- GaCuTeSe (Cc): r2SCAN + spin-orbit coupling (remark: The undoped crystal's own electrons and holes change the coefficient by 10 μV/K or more up to 10¹⁹ per cm³ at 900 K, and the second set's often at heavier doping and lower temperature too. Those values hang on the gap, and on giving electrons and holes the same relaxation time. r2SCAN usually makes a gap too narrow. HSE06 gives these bands a gap of 1.26 eV) undoped electrical conductivity over relaxation time along the best-conducting direction at 300 K 6.9e-06 ×10¹⁸ per Ω m s, undoped electrical conductivity over relaxation time along the best-conducting direction at 600 K 0.0082 ×10¹⁸ per Ω m s, undoped electrical conductivity over relaxation time along the best-conducting direction at 900 K 0.11 ×10¹⁸ per Ω m s, undoped electrical conductivity normalised by relaxation time τ (second principal axis, 300 K) 6.2e-06 ×10¹⁸ per Ω m s, undoped electrical conductivity normalised by relaxation time τ (second principal axis, 600 K) 0.0073 ×10¹⁸ per Ω m s, undoped electrical conductivity normalised by relaxation time τ (second principal axis, 900 K) 0.10 ×10¹⁸ per Ω m s